Calculations on the 2nd TS of Ge-O scission in GeO2 wet etching (etchant H3PO4, water solvent, cluster model GeCl3-OGeH3) (3 further explicit waters, etchant at 1 mol/L, associative path; at this point: 2 H transfers) with B3LYP-D4/C-PCM yield a length of the Ge–O bond to the leaving group of 1.829 Å and an abs(ν_imag) of 554 cm⁻¹.
Calculations on CH3CHCCCH2 on CsCl-type RuSi(110) terminated by both Ru and Si with r²SCAN+rVV10//rev-vdW-DF2 (remark: the same calculation in rev-vdW-DF2 missed its lab check on binding energies) yield an adsorption Gibbs free energy ΔG_ads(T, p) at T = 200 °C and p = 10 Pa, harmonic approximation of -1.19 eV, an adsorption Gibbs free energy ΔG_ads(T, p) at T = 300 °C and p = 10 Pa, harmonic approximation of -0.87 eV and an adsorption Gibbs free energy ΔG_ads(T, p) at T = 400 °C and p = 10 Pa, harmonic approximation of -0.56 eV.